DFT results

| compound | space group | method | D(E) averaged from about 0.2 eV below to about 0.2 eV above EF [states/eV per atom] | mean Fermi speed [10⁵ m/s] |
|---|---|---|---|---|
| trigonal SiWCN | No. 156 | HSE06 | 0.620 | 2.810 |